Computed values

Task: estimate the DFT (r2SCAN) result for Ti3Pd5 (P4/mmm) (+1.5% biaxial strain in the (001) plane).
Answer: lattice constant a 3.325 Å, c-axis length 11.29 Å, ρ 8.989 g/cm^3, average nearest-neighbour interatomic distance 2.679 Å, d_min(Pd–first shell) 2.634 Å and maximum first-shell bond length around palladium 3.325 Å
When unstrained Ti3Pd5 (tetragonal tP8, P4/mmm) is measured, a = 3.263, c = 11.436 Å.